Computed values

formula, symmetry, functional, static index of refraction (electronic only), ion-clamped dielectric constant, RI at 589 nm, Δn (long-wavelength limit), birefringence at a wavelength of 589 nm, direct optical absorption onset E_onset at 1 μm⁻¹ [eV]
K₃MnN₃, C2/m, r²SCAN shifted to the HSE06 gap, 2.19, 4.81, 2.40, 0.556, 0.846, 2.55